Relaxed structures from a DFT study of these cases:
- bis(ethylcyclopentadienyl)ruthenium adsorbed on a full inhibitor layer of CF3C2H4SH (bound by CF3C2H4SH → C3H4SF3* + ½ H2; 5.7 per nm²) on bare Ru(0001)
- the reaction Ru(EtCp)2 → C14H17Ru* + H* (by C-H scission; Ru(EtCp)2 = bis(ethylcyclopentadienyl)ruthenium) at a full inhibitor layer of CF3C2H4SH (bound by CF3C2H4SH → C3H4SF3* + ½ H2; 5.7 per nm²) on bare Ru(0001)
- the reaction [C3H4F3S]* + Ru(EtCp)2 → EtCp* + [C3H4F3S]Ru(EtCp) (Ru(EtCp)2 = bis(ethylcyclopentadienyl)ruthenium) at a full inhibitor layer of CF3C2H4SH (bound by CF3C2H4SH → C3H4SF3* + ½ H2; 5.7 per nm²) on bare Ru(0001)
- bis(ethylcyclopentadienyl)ruthenium adsorbed on a full inhibitor layer of CF3C2H4SH (bound by CF3C2H4SH → C3H4SF3* + ½ H2; 5.7 per nm²), less one molecule per cell, on bare Ru(0001)
- the reaction Ru(EtCp)2 → C14H17Ru* + H* (by C-H scission; Ru(EtCp)2 = bis(ethylcyclopentadienyl)ruthenium) at a full inhibitor layer of CF3C2H4SH (bound by CF3C2H4SH → C3H4SF3* + ½ H2; 5.7 per nm²), less one molecule per cell, on bare Ru(0001)
- the reaction [C3H4F3S]* + Ru(EtCp)2 → EtCp* + [C3H4F3S]Ru(EtCp) (Ru(EtCp)2 = bis(ethylcyclopentadienyl)ruthenium) at a full inhibitor layer of CF3C2H4SH (bound by CF3C2H4SH → C3H4SF3* + ½ H2; 5.7 per nm²), less one molecule per cell, on bare Ru(0001)

They can include metastable forms and reference structures, such as a clean host or a free molecule. Learned potentials proposed many of the starting structures, and made any amorphous part.

A slab (C41F27H54Ru101S9), relaxed in r2SCAN+rVV10 with the first 50 atoms held:
232
Lattice="13.485 0 0 -6.7425 11.6784 0 0 0 32.5" pbc="T T F"
Ru 0 1.557 6
Ru 2.697 1.557 6
Ru 5.394 1.557 6
Ru 8.091 1.557 6
Ru 10.788 1.557 6
Ru -1.349 3.893 6
Ru 1.348 3.893 6
Ru 4.045 3.893 6
Ru 6.742 3.893 6
Ru 9.439 3.893 6
Ru -2.697 6.229 6
Ru 0 6.229 6
Ru 2.697 6.229 6
Ru 5.394 6.229 6
Ru 8.091 6.229 6
Ru -4.046 8.564 6
Ru -1.349 8.564 6
Ru 1.348 8.564 6
Ru 4.045 8.564 6
Ru 6.742 8.564 6
Ru -5.394 10.9 6
Ru -2.697 10.9 6
Ru 0 10.9 6
Ru 2.697 10.9 6
Ru 5.394 10.9 6
Ru 1.348 0.779 8.126
Ru 4.045 0.779 8.126
Ru 6.742 0.779 8.126
Ru 9.439 0.779 8.126
Ru 12.136 0.779 8.126
Ru 0 3.114 8.126
Ru 2.697 3.114 8.126
Ru 5.394 3.114 8.126
Ru 8.091 3.114 8.126
Ru 10.788 3.114 8.126
Ru -1.349 5.45 8.126
Ru 1.348 5.45 8.126
Ru 4.045 5.45 8.126
Ru 6.742 5.45 8.126
Ru 9.439 5.45 8.126
Ru -2.697 7.786 8.126
Ru 0 7.786 8.126
Ru 2.697 7.786 8.126
Ru 5.394 7.786 8.126
Ru 8.091 7.786 8.126
Ru -4.046 10.121 8.126
Ru -1.349 10.121 8.126
Ru 1.348 10.121 8.126
Ru 4.045 10.121 8.126
Ru 6.742 10.121 8.126
Ru 0.01 1.559 10.231
Ru 5.401 1.562 10.227
Ru 10.794 1.556 10.249
Ru 4.055 3.899 10.245
Ru 9.439 3.897 10.237
Ru -2.704 6.222 10.239
Ru 0.012 6.235 10.239
Ru 2.707 6.236 10.224
Ru 8.093 6.225 10.233
Ru -1.334 8.575 10.244
Ru 6.746 8.562 10.235
Ru -5.403 10.904 10.249
Ru -2.682 10.904 10.239
Ru 5.4 10.907 10.244
Ru 2.7 1.562 10.259
Ru 8.097 1.551 10.262
Ru -1.35 3.878 10.251
Ru 1.356 3.892 10.253
Ru 6.742 3.886 10.256
Ru 5.392 6.229 10.254
Ru -4.054 8.559 10.252
Ru 1.364 8.578 10.265
Ru 4.043 8.567 10.27
Ru 0.019 10.908 10.251
Ru 2.671 10.883 10.291
Ru 1.361 0.791 12.331
Ru 4.022 0.758 12.29
Ru 6.736 0.795 12.305
Ru 9.487 0.791 12.331
Ru 12.138 0.774 12.282
Ru 0.031 3.104 12.322
Ru 2.702 3.115 12.314
Ru 5.408 3.113 12.327
Ru 8.075 3.112 12.328
Ru 10.784 3.119 12.315
Ru 1.319 5.44 12.284
Ru 6.743 5.446 12.266
Ru 9.433 5.447 12.304
Ru -1.323 5.453 12.294
Ru 4.052 5.455 12.315
Ru -2.754 7.749 12.295
Ru -0.023 7.782 12.318
Ru 2.715 7.766 12.331
Ru 5.379 7.766 12.327
Ru 8.099 7.76 12.319
Ru -4.024 10.132 12.298
Ru -1.354 10.084 12.321
Ru 4.089 10.142 12.327
Ru 6.748 10.095 12.306
Ru 1.379 10.142 12.657
S -1.475 8.491 14.035
S 2.709 0.073 14.11
S 10.914 0.087 14.146
S 9.49 3.949 14.067
S 4.256 4.029 14.129
S 0.034 4.649 14.081
S 6.826 8.591 14.054
S 1.906 8.516 14.326
S 0.22 11.474 14.319
H 12.926 0.731 15.326
H 6.143 4.916 15.332
H 4.065 8.868 15.432
H 1.956 4.927 15.482
H 8.82 0.796 15.57
C 11.869 0.829 15.58
H 7.361 1.801 15.569
H 3.058 1.867 15.634
H 11.607 1.89 15.559
C 5.084 4.833 15.591
H -2.6 5.063 15.63
H 9.267 5.788 15.58
H -5.014 9.255 15.622
H 4.413 0.72 15.662
C 3.324 0.809 15.695
C 7.737 0.782 15.694
C 9.814 4.847 15.656
C 0.887 5.049 15.665
H 4.657 5.835 15.655
C 3.023 8.985 15.733
C 7.398 9.093 15.736
H 0.678 6.107 15.836
C -1.367 9.014 15.792
H -0.311 9.253 15.921
H -1.94 9.94 15.851
H 2.829 10.04 15.927
H 6.919 10.054 15.931
H 7.579 7.125 16.632
H 0.77 3.141 16.681
H -1.312 7.036 16.691
H -2.906 7.801 16.734
H 1.625 0.106 16.833
H 5.352 3.058 16.805
C 4.84 4.02 16.845
H -0.71 4.093 16.774
C 0.379 4.156 16.778
H 3.031 7.104 16.83
C -1.833 7.989 16.805
C 7.068 8.074 16.805
C 2.712 0.121 16.899
C 11.507 0.157 16.891
H 9.891 3.054 16.869
H 8.323 3.858 16.865
C 9.399 4.026 16.857
H 5.997 7.876 16.852
C 2.632 8.116 16.921
H 5.133 10.81 16.936
H 6.195 0.03 17.014
H 10.429 0.123 17.039
C 7.28 0.15 17.001
H 3.776 3.828 16.984
H 1.546 8.028 16.994
H -3.687 10.77 16.995
H 0.971 10.837 17.136
F -0.067 0.986 18.03
F 6.638 4.991 18.046
C 12.069 0.88 18.089
C 0.77 4.677 18.135
C 5.309 4.733 18.087
C 9.752 4.723 18.146
C 3.061 0.821 18.188
C 7.619 0.944 18.235
F 2.557 2.079 18.221
F 11.601 2.146 18.175
F 7.051 2.172 18.21
F 4.702 5.937 18.228
F 9.216 5.962 18.206
C -1.545 8.492 18.204
C 7.493 8.577 18.165
F -4.647 8.732 18.23
F 4.398 0.948 18.347
F 2.11 4.816 18.261
F -2.392 4.89 18.268
C 3.084 8.659 18.252
F 4.427 8.795 18.324
F 8.949 1.15 18.371
F 0.246 5.903 18.362
F -0.212 8.644 18.409
F -2.091 9.71 18.42
F 6.967 9.793 18.435
F 2.571 9.889 18.493
F 0.351 3.867 19.108
F -2.003 7.669 19.144
F 7.134 7.753 19.148
F 11.765 0.261 19.23
F 5.065 4.03 19.191
F 9.336 4.049 19.219
F 2.587 0.174 19.254
F 7.196 0.33 19.342
F 2.705 7.869 19.261
H -1.002 5.413 20.544
H 3.241 5.752 20.494
H 2.153 3.297 20.758
H 11.406 3.306 20.817
H 0.154 7.771 21.113
H -0.531 2.691 21.391
C 3.04 5.243 21.422
C -0.755 5.77 21.53
C 2.462 3.946 21.563
C -1.574 2.854 21.671
C -0.147 7.024 21.831
H 11.447 1.884 21.852
Ru 1.164 5.42 22.536
H 3.416 1.092 22.607
C 3.314 5.744 22.729
C -0.996 5.07 22.753
C -1.669 3.742 22.906
H 1.082 1.943 22.96
C 2.368 3.636 22.957
H 3.758 6.7 22.96
H 10.759 3.912 23.146
C -0.009 7.113 23.249
C 1.911 2.344 23.549
C 3.043 1.315 23.609
C 2.9 4.756 23.672
H -1.241 3.229 23.773
C -0.53 5.91 23.815
H 0.412 7.943 23.795
H 2.702 0.382 24.059
H 3.88 1.693 24.198
H 1.522 2.527 24.555
H 2.976 4.832 24.747
H -0.576 5.672 24.867

A slab (C41F27H54Ru101S9), relaxed in r2SCAN+rVV10 with the first 50 atoms held:
232
Lattice="13.485 0 0 -6.7425 11.6784 0 0 0 32.5" pbc="T T F"
Ru 0 1.557 6
Ru 2.697 1.557 6
Ru 5.394 1.557 6
Ru 8.091 1.557 6
Ru 10.788 1.557 6
Ru -1.349 3.893 6
Ru 1.348 3.893 6
Ru 4.045 3.893 6
Ru 6.742 3.893 6
Ru 9.439 3.893 6
Ru -2.697 6.229 6
Ru 0 6.229 6
Ru 2.697 6.229 6
Ru 5.394 6.229 6
Ru 8.091 6.229 6
Ru -4.046 8.564 6
Ru -1.349 8.564 6
Ru 1.348 8.564 6
Ru 4.045 8.564 6
Ru 6.742 8.564 6
Ru -5.394 10.9 6
Ru -2.697 10.9 6
Ru 0 10.9 6
Ru 2.697 10.9 6
Ru 5.394 10.9 6
Ru 1.348 0.779 8.126
Ru 4.045 0.779 8.126
Ru 6.742 0.779 8.126
Ru 9.439 0.779 8.126
Ru 12.136 0.779 8.126
Ru 0 3.114 8.126
Ru 2.697 3.114 8.126
Ru 5.394 3.114 8.126
Ru 8.091 3.114 8.126
Ru 10.788 3.114 8.126
Ru -1.349 5.45 8.126
Ru 1.348 5.45 8.126
Ru 4.045 5.45 8.126
Ru 6.742 5.45 8.126
Ru 9.439 5.45 8.126
Ru -2.697 7.786 8.126
Ru 0 7.786 8.126
Ru 2.697 7.786 8.126
Ru 5.394 7.786 8.126
Ru 8.091 7.786 8.126
Ru -4.046 10.121 8.126
Ru -1.349 10.121 8.126
Ru 1.348 10.121 8.126
Ru 4.045 10.121 8.126
Ru 6.742 10.121 8.126
Ru 0.01 1.558 10.23
Ru 5.402 1.561 10.226
Ru 10.794 1.556 10.249
Ru 4.055 3.899 10.246
Ru 9.439 3.897 10.237
Ru -2.704 6.222 10.238
Ru 0.012 6.235 10.239
Ru 2.707 6.236 10.224
Ru 8.093 6.225 10.233
Ru -1.334 8.575 10.244
Ru 6.746 8.562 10.235
Ru -5.403 10.903 10.249
Ru -2.682 10.903 10.239
Ru 5.4 10.906 10.244
Ru 2.7 1.562 10.258
Ru 8.097 1.551 10.263
Ru -1.35 3.878 10.25
Ru 1.356 3.892 10.254
Ru 6.742 3.886 10.256
Ru 5.391 6.229 10.255
Ru -4.054 8.559 10.252
Ru 1.364 8.579 10.266
Ru 4.043 8.567 10.27
Ru 0.02 10.908 10.251
Ru 2.671 10.884 10.292
Ru 1.362 0.791 12.33
Ru 4.023 0.758 12.289
Ru 6.736 0.795 12.307
Ru 9.488 0.791 12.331
Ru 12.138 0.774 12.281
Ru 0.031 3.103 12.321
Ru 2.702 3.115 12.312
Ru 5.408 3.113 12.327
Ru 8.076 3.113 12.328
Ru 10.784 3.119 12.315
Ru 1.317 5.439 12.284
Ru 6.743 5.446 12.266
Ru 9.433 5.447 12.305
Ru -1.323 5.453 12.293
Ru 4.052 5.455 12.316
Ru -2.754 7.749 12.295
Ru -0.022 7.782 12.319
Ru 2.715 7.765 12.331
Ru 5.38 7.766 12.327
Ru 8.099 7.76 12.319
Ru -4.024 10.132 12.298
Ru -1.354 10.085 12.32
Ru 4.089 10.142 12.327
Ru 6.749 10.096 12.306
Ru 1.379 10.143 12.659
S -1.474 8.492 14.035
S 2.712 0.073 14.109
S 10.917 0.087 14.148
S 9.491 3.949 14.069
S 4.267 4.034 14.134
S 0.022 4.644 14.079
S 6.829 8.592 14.054
S 1.909 8.517 14.327
S 0.223 11.476 14.322
H 12.935 0.722 15.324
H 6.178 4.905 15.314
H 4.069 8.875 15.431
H 1.951 4.945 15.464
H 8.824 0.8 15.57
C 11.879 0.827 15.578
H 7.361 1.8 15.577
H 3.083 1.869 15.625
H 11.625 1.89 15.555
C 5.121 4.833 15.584
H -2.6 5.082 15.619
H 9.255 5.782 15.588
H -5.006 9.255 15.618
H 4.426 0.709 15.658
C 3.339 0.81 15.69
C 7.741 0.783 15.698
C 9.818 4.85 15.656
C 0.882 5.059 15.653
H 4.705 5.84 15.652
C 3.027 8.983 15.735
C 7.405 9.094 15.735
H 0.666 6.117 15.819
C -1.363 9.015 15.791
H -0.306 9.253 15.919
H -1.935 9.942 15.851
H 2.826 10.036 15.937
H 6.927 10.054 15.931
H 7.588 7.126 16.631
H 0.786 3.155 16.681
H -1.308 7.038 16.691
H -2.901 7.802 16.734
H 1.629 0.126 16.82
H 5.393 3.061 16.803
C 4.88 4.023 16.841
H -0.694 4.107 16.801
C 0.395 4.17 16.779
H 3.051 7.093 16.815
H 6.005 7.875 16.85
C -1.829 7.991 16.804
C 7.077 8.074 16.804
C 2.717 0.13 16.892
C 11.515 0.161 16.891
H 9.935 3.057 16.867
H 8.354 3.837 16.879
C 9.427 4.022 16.861
C 2.644 8.101 16.917
H 5.132 10.811 16.937
H 6.206 0.019 17.02
C 7.291 0.146 17.005
H 10.436 0.136 17.04
H 3.817 3.828 16.979
H 1.559 8.005 16.99
H -3.694 10.775 16.991
H 0.988 10.835 17.138
F -0.053 0.979 18.027
F 6.676 4.993 18.044
C 12.083 0.879 18.089
C 0.825 4.708 18.117
C 5.347 4.74 18.08
C 9.783 4.722 18.148
C 3.064 0.825 18.184
C 7.626 0.939 18.241
F 2.582 2.092 18.213
F 11.623 2.149 18.178
F 7.059 2.168 18.217
F 2.169 4.878 18.173
F 4.742 5.944 18.219
F 9.237 5.956 18.211
C -1.541 8.494 18.203
C 7.5 8.577 18.165
F -4.64 8.732 18.231
F -2.362 4.9 18.262
C 3.093 8.634 18.252
F 4.434 8.789 18.322
F 4.401 0.929 18.359
F 8.956 1.143 18.381
F 0.287 5.925 18.358
F -0.209 8.651 18.407
F -2.091 9.71 18.42
F 6.972 9.792 18.434
F 2.564 9.855 18.509
F 0.476 3.904 19.121
F -1.996 7.67 19.144
F 7.14 7.752 19.146
F 2.565 0.183 19.242
F 11.777 0.26 19.229
F 5.098 4.039 19.188
F 9.379 4.044 19.223
F 7.199 0.324 19.347
F 2.728 7.827 19.253
H 2.926 5.245 20.377
H -0.922 5.479 20.575
H 11.571 3.299 20.772
H 2.014 2.708 20.89
H 4.493 2.434 21.165
H -0.314 2.76 21.282
H -0.151 7.957 21.28
C 2.907 5.273 21.454
H 3.651 0.938 21.587
C -1.357 2.84 21.59
C -0.767 5.826 21.583
H 11.735 1.833 21.732
C 3.796 1.981 21.872
C 2.463 2.736 21.886
H 3.411 7.406 21.905
C -0.363 7.143 21.956
C 2.644 4.157 22.31
C 3.172 6.417 22.264
H 1.764 2.238 22.564
Ru 1.142 5.734 22.669
C -0.957 5.052 22.771
H 4.263 2.003 22.859
C -1.483 3.655 22.87
H 10.944 3.71 23.158
C -0.301 7.195 23.381
C 3.07 6.019 23.631
H -0.975 3.144 23.694
C 2.743 4.629 23.657
C -0.66 5.906 23.88
H -0.035 8.055 23.975
H 2.612 4.025 24.543
H 3.222 6.653 24.49
H -0.723 5.624 24.92

A slab (C38F24H50Ru101S8), relaxed in r2SCAN+rVV10 with the first 50 atoms held:
221
Lattice="13.485 0 0 -6.7425 11.6784 0 0 0 32.5" pbc="T T F"
Ru 0 1.557 6
Ru 2.697 1.557 6
Ru 5.394 1.557 6
Ru 8.091 1.557 6
Ru 10.788 1.557 6
Ru -1.349 3.893 6
Ru 1.348 3.893 6
Ru 4.045 3.893 6
Ru 6.742 3.893 6
Ru 9.439 3.893 6
Ru -2.697 6.229 6
Ru 0 6.229 6
Ru 2.697 6.229 6
Ru 5.394 6.229 6
Ru 8.091 6.229 6
Ru -4.046 8.564 6
Ru -1.349 8.564 6
Ru 1.348 8.564 6
Ru 4.045 8.564 6
Ru 6.742 8.564 6
Ru -5.394 10.9 6
Ru -2.697 10.9 6
Ru 0 10.9 6
Ru 2.697 10.9 6
Ru 5.394 10.9 6
Ru 1.348 0.779 8.126
Ru 4.045 0.779 8.126
Ru 6.742 0.779 8.126
Ru 9.439 0.779 8.126
Ru 12.136 0.779 8.126
Ru 0 3.114 8.126
Ru 2.697 3.114 8.126
Ru 5.394 3.114 8.126
Ru 8.091 3.114 8.126
Ru 10.788 3.114 8.126
Ru -1.349 5.45 8.126
Ru 1.348 5.45 8.126
Ru 4.045 5.45 8.126
Ru 6.742 5.45 8.126
Ru 9.439 5.45 8.126
Ru -2.697 7.786 8.126
Ru 0 7.786 8.126
Ru 2.697 7.786 8.126
Ru 5.394 7.786 8.126
Ru 8.091 7.786 8.126
Ru -4.046 10.121 8.126
Ru -1.349 10.121 8.126
Ru 1.348 10.121 8.126
Ru 4.045 10.121 8.126
Ru 6.742 10.121 8.126
Ru 8.093 1.549 10.245
Ru 0.002 1.559 10.235
Ru -1.352 3.889 10.246
Ru 4.048 3.895 10.238
Ru 6.741 3.891 10.246
Ru 9.44 3.896 10.232
Ru -2.702 6.235 10.244
Ru 0.004 6.231 10.25
Ru 2.712 6.225 10.235
Ru 6.749 8.561 10.234
Ru -5.397 10.9 10.244
Ru -2.69 10.895 10.246
Ru 0.012 10.902 10.225
Ru 5.397 10.909 10.244
Ru 2.691 1.558 10.251
Ru 5.399 1.555 10.253
Ru 10.793 1.56 10.254
Ru 1.35 3.882 10.252
Ru 5.4 6.233 10.256
Ru 8.099 6.226 10.261
Ru -4.037 8.554 10.257
Ru -1.341 8.556 10.262
Ru 1.359 8.579 10.258
Ru 4.054 8.564 10.259
Ru 2.665 10.878 10.288
Ru 1.351 0.775 12.324
Ru 3.993 0.755 12.309
Ru 6.74 0.824 12.313
Ru 9.477 0.789 12.325
Ru 12.126 0.762 12.296
Ru -0.002 3.091 12.324
Ru 2.715 3.119 12.322
Ru 5.427 3.105 12.325
Ru 8.084 3.112 12.303
Ru 10.783 3.116 12.316
Ru 1.331 5.436 12.293
Ru 6.75 5.447 12.275
Ru -1.318 5.476 12.322
Ru 4.053 5.479 12.319
Ru 9.453 5.49 12.335
Ru -2.694 7.775 12.297
Ru -0.042 7.772 12.316
Ru 2.725 7.755 12.306
Ru 5.389 7.769 12.33
Ru 8.12 7.775 12.335
Ru -4.002 10.09 12.31
Ru -1.373 10.09 12.315
Ru 4.078 10.132 12.316
Ru 6.748 10.108 12.296
Ru 1.366 10.068 12.582
S 4.07 3.948 14.021
S 9.4 3.86 14.024
S 6.809 8.625 14.047
S -0.182 11.033 14.004
S 2.632 0.086 14.133
S 10.824 0.072 14.129
S 0.012 4.712 14.056
S 1.7 8.411 14.223
H 7.336 2.151 15.216
H 11.619 1.94 15.409
H 2.521 2.066 15.384
H 12.742 0.583 15.486
H 3.71 8.745 15.52
C 11.692 0.863 15.578
F 7.675 6.102 15.571
H -5.233 9.621 15.627
H -2.304 9.91 15.635
C 2.856 1.074 15.679
H 6.905 3.78 15.722
C 2.665 9.001 15.705
H 2.578 10.088 15.704
C 9.026 3.371 15.764
C 3.871 4.145 15.842
C 0.074 5.223 15.82
H 0.51 6.224 15.813
C 7.269 9.163 15.759
C -0.38 10.873 15.831
H 3.927 1.098 15.884
C 7.583 2.949 15.925
H -1.968 5.926 15.945
H 4.036 6.298 15.929
H -0.981 8.783 15.892
H 9.691 2.536 15.964
H 2.796 4.127 16.014
H 6.547 9.939 16.024
F -4.084 7.309 16.087
H 5.989 0.164 16.16
H 5.556 5.455 16.217
C -1.362 9.768 16.175
H 4.317 3.267 16.306
H 0.744 4.531 16.331
H 0.604 10.722 16.273
H -1.758 4.217 16.357
H 9.29 4.205 16.415
C -1.308 5.208 16.439
C 4.48 5.413 16.393
C 8.185 6.928 16.525
H 1.01 0.498 16.657
H 9.963 0.411 16.795
C 7.277 8.084 16.819
C 11.051 0.394 16.87
C 2.076 0.568 16.877
H 6.278 7.684 16.999
H 1.029 8.448 17.021
C 2.117 8.381 16.976
H 2.37 7.326 17.058
H 4.599 11.046 17.097
H -4.32 11.269 17.212
C 7.316 2.453 17.319
F 6.022 2.083 17.464
F 8.056 1.357 17.618
F 8.371 6.164 17.614
C -1.665 9.762 17.652
F 1.616 2.716 17.757
H 7.615 8.522 17.763
C -1.238 5.545 17.907
C 4.252 5.461 17.887
C 2.223 1.535 18.033
F 10.956 2.498 17.968
F -2.606 8.856 17.961
C 11.408 1.227 18.071
F -0.657 6.753 18.107
F -2.127 10.968 18.064
F -0.741 1.312 18.239
F 2.934 5.423 18.192
C 2.63 9.073 18.214
F 3.985 9.165 18.221
F 3.512 1.821 18.293
F 7.577 3.371 18.257
F 2.166 10.339 18.303
F 4.747 6.59 18.43
F -0.582 9.498 18.403
F 4.831 4.43 18.516
F -2.458 5.595 18.464
F -0.512 4.649 18.596
F 10.895 0.716 19.195
F 1.69 1.065 19.165
H 6.556 10.686 19.2
F 2.271 8.435 19.331
H -4.241 10.444 19.484
C 7.076 9.871 19.683
H 6.831 5.448 19.803
C -4.986 9.746 19.829
H 8.544 5.41 20.211
C 6.473 8.733 20.311
H 5.415 8.52 20.365
C -4.725 8.538 20.546
C 7.537 5.412 20.632
H -3.748 8.16 20.812
C 7.511 7.913 20.863
H 7.389 4.469 21.162
H 4.379 10.578 21.251
C 7.339 6.605 21.568
Ru 7.57 9.894 21.779
H 10.942 0.473 22.022
H 6.34 6.569 22.013
H -0.188 0.92 22.169
H 2.95 10.928 22.238
C 4.027 11.082 22.153
H 8.053 6.548 22.394
H 2.433 0.511 22.608
C 0.236 0.09 22.714
C -5.114 11.552 22.943
C 6.244 10.697 23.317
C 4.755 10.548 23.38
H 4.517 9.49 23.525
C -4.975 10.344 23.692
C 7.202 9.819 23.922
H -4.046 9.908 24.026
H 4.39 11.068 24.274
H 6.965 8.917 24.466

A slab (C38F24H50Ru101S8), relaxed in r2SCAN+rVV10 with the first 50 atoms held:
221
Lattice="13.485 0 0 -6.7425 11.6784 0 0 0 32.5" pbc="T T F"
Ru 0 1.557 6
Ru 2.697 1.557 6
Ru 5.394 1.557 6
Ru 8.091 1.557 6
Ru 10.788 1.557 6
Ru -1.349 3.893 6
Ru 1.348 3.893 6
Ru 4.045 3.893 6
Ru 6.742 3.893 6
Ru 9.439 3.893 6
Ru -2.697 6.229 6
Ru 0 6.229 6
Ru 2.697 6.229 6
Ru 5.394 6.229 6
Ru 8.091 6.229 6
Ru -4.046 8.564 6
Ru -1.349 8.564 6
Ru 1.348 8.564 6
Ru 4.045 8.564 6
Ru 6.742 8.564 6
Ru -5.394 10.9 6
Ru -2.697 10.9 6
Ru 0 10.9 6
Ru 2.697 10.9 6
Ru 5.394 10.9 6
Ru 1.348 0.779 8.126
Ru 4.045 0.779 8.126
Ru 6.742 0.779 8.126
Ru 9.439 0.779 8.126
Ru 12.136 0.779 8.126
Ru 0 3.114 8.126
Ru 2.697 3.114 8.126
Ru 5.394 3.114 8.126
Ru 8.091 3.114 8.126
Ru 10.788 3.114 8.126
Ru -1.349 5.45 8.126
Ru 1.348 5.45 8.126
Ru 4.045 5.45 8.126
Ru 6.742 5.45 8.126
Ru 9.439 5.45 8.126
Ru -2.697 7.786 8.126
Ru 0 7.786 8.126
Ru 2.697 7.786 8.126
Ru 5.394 7.786 8.126
Ru 8.091 7.786 8.126
Ru -4.046 10.121 8.126
Ru -1.349 10.121 8.126
Ru 1.348 10.121 8.126
Ru 4.045 10.121 8.126
Ru 6.742 10.121 8.126
Ru 0.001 1.557 10.235
Ru -1.353 3.888 10.246
Ru 4.048 3.893 10.243
Ru 6.739 3.891 10.248
Ru 9.44 3.896 10.233
Ru -2.703 6.235 10.248
Ru 0.003 6.23 10.249
Ru 2.71 6.223 10.224
Ru 5.402 6.233 10.247
Ru 6.749 8.562 10.231
Ru -5.397 10.902 10.245
Ru -2.691 10.897 10.244
Ru 0.012 10.903 10.225
Ru 5.396 10.907 10.246
Ru 8.091 1.549 10.251
Ru 2.691 1.56 10.255
Ru 5.399 1.557 10.258
Ru 10.794 1.561 10.257
Ru 1.351 3.881 10.253
Ru 8.099 6.224 10.264
Ru -4.035 8.556 10.257
Ru -1.342 8.556 10.26
Ru 1.358 8.58 10.254
Ru 4.054 8.563 10.253
Ru 2.665 10.877 10.287
Ru 1.352 0.779 12.325
Ru 3.996 0.763 12.308
Ru 6.736 0.823 12.32
Ru 9.474 0.789 12.324
Ru 12.122 0.762 12.3
Ru -0.006 3.093 12.324
Ru 2.716 3.126 12.335
Ru 5.426 3.11 12.33
Ru 8.083 3.114 12.305
Ru 10.779 3.116 12.321
Ru 1.336 5.435 12.293
Ru 6.744 5.448 12.275
Ru -1.324 5.478 12.325
Ru 4.054 5.455 12.298
Ru 9.452 5.486 12.341
Ru 2.732 7.744 12.293
Ru -2.696 7.776 12.296
Ru -0.042 7.771 12.315
Ru 5.386 7.766 12.329
Ru 8.128 7.773 12.333
Ru -4 10.097 12.314
Ru -1.372 10.093 12.307
Ru 4.077 10.132 12.317
Ru 6.75 10.115 12.299
Ru 1.366 10.063 12.578
S 9.393 3.835 14.043
S 0.009 4.69 14.044
S 6.787 8.603 14.017
S -0.186 11.011 14.011
S 10.818 0.03 14.127
S 2.65 0.113 14.129
S 4.057 3.988 14.092
S 1.681 8.381 14.19
H 7.513 1.902 15.221
F 7.03 5.807 15.366
H 12.788 0.377 15.457
H 11.713 1.773 15.507
H 2.549 2.057 15.483
H 4.395 5.932 15.465
H 3.687 8.747 15.469
H -2.323 9.683 15.464
C 11.752 0.686 15.602
C 3.827 5.017 15.637
H 2.763 5.254 15.628
C 2.882 1.043 15.711
H 6.917 3.476 15.715
H -0.956 8.597 15.656
C 2.634 8.932 15.689
C 9.065 3.29 15.787
C 0.073 5.019 15.849
C 7.093 8.894 15.818
H 2.483 10.009 15.761
C -0.453 10.703 15.816
H 3.955 1.059 15.91
C 7.671 2.72 15.934
H 8.155 9.139 15.885
H 9.819 2.534 15.992
H -1.956 5.751 16.021
H 0.531 6.005 15.952
C -1.393 9.531 16.021
H 6.507 9.777 16.078
H -0.881 11.626 16.203
H -1.783 4.013 16.297
H 0.728 4.264 16.289
F 8.8 6.7 16.257
H 0.519 10.557 16.289
H 9.234 4.149 16.436
C -1.312 4.983 16.46
C 7.489 6.482 16.458
H 5.653 7.498 16.637
H 1.034 0.432 16.655
C 6.714 7.74 16.717
H 10.046 0.155 16.819
C 11.134 0.16 16.886
C 2.105 0.426 16.856
H 3.855 3.267 16.911
C 4.256 4.278 16.888
H 2.484 7.16 16.924
C 2.144 8.194 16.919
H 5.34 4.205 16.95
H 1.055 8.182 16.975
H -4.329 11.076 17.042
H 4.708 10.815 17.087
C 7.423 2.182 17.319
F 6.126 1.827 17.476
F 7.384 5.617 17.486
C -1.744 9.355 17.475
F 8.152 1.067 17.566
F -2.626 8.352 17.643
H 6.903 8.024 17.755
F 10.948 2.222 18.038
F 1.777 2.442 18.046
C -1.248 5.206 17.95
F -2.31 10.47 17.992
C 11.473 0.977 18.104
C 2.318 1.203 18.133
C 3.801 4.955 18.154
F 2.463 5.154 18.178
C 2.624 8.835 18.194
F 3.975 8.939 18.228
F -0.671 9.09 18.242
F 12.804 1.13 18.255
F 7.708 3.055 18.294
F 4.37 6.178 18.294
F -0.632 6.37 18.251
F 2.141 10.09 18.327
F 3.625 1.377 18.411
F -2.482 5.254 18.488
F -0.567 4.233 18.577
F 11.006 0.41 19.224
F 1.769 0.598 19.193
F 4.12 4.244 19.24
H -4.511 9.842 19.213
F 2.25 8.145 19.276
C -5.249 9.134 19.552
H 6.342 10.342 19.636
H 6.551 5.216 19.806
H -4.056 7.253 19.769
C 6.847 9.399 19.784
C 8.478 7.757 19.856
H 8.984 4.919 20.213
C 6.244 8.183 20.239
C 7.248 7.161 20.287
H 5.202 8.044 20.484
C 7.018 5.728 20.654
C 8.284 4.981 21.049
H 0.214 0.373 21.167
H 8.052 3.961 21.358
H 6.286 5.689 21.466
Ru 7.782 8.793 21.649
H 8.791 5.486 21.874
C 0.215 0.81 22.165
H -0.472 1.657 22.17
H 1.217 1.196 22.357
H -4.033 10.98 22.646
C -4.656 10.166 22.982
H 5.52 11.128 23.019
H -3.204 8.469 23.139
C -4.214 8.832 23.239
C 6.549 11.453 23.204
C 7.425 10.241 23.254
C 8.144 8.072 23.675
C 7.011 8.939 23.681
H 8.15 7.033 23.963
H 6.007 8.671 23.974
H 13.288 0.239 24.198
